Computed values

orthorhombic Nb3TeSe (Cmcm, orthorhombic) by OFR2 (remark: doubtful: it includes the strain energy of another functional's geometry) => ΔH_f -0.5 eV per atom
tetragonal CuTlTe2 (I-42d, tetragonal) by DFT (r2SCAN) => ΔH_f -0.2 eV per atom; vs experiment: CuTlTe2 (phase not stated): formation enthalpy = -72.6 kJ/mol (298 K, EMF)
orthorhombic WCu6Al5 (Cmmm, orthorhombic) by PET-MAD-S 1.6 (machine-learned potential) => ΔH_f -0.1 eV per atom
tetragonal IrCu12Ga3 (P4/mmm, tetragonal) by DFT (PBEsol) => ΔH_f -0.1 eV per atom